Calculated properties

According to r2SCAN+D4, K2Zn(CN)4 in Fd-3m has a unit-cell parameter a of 12.462 Å. In experiments on it, a = 12.57 Å (H1_1 (spinel type), diffraction).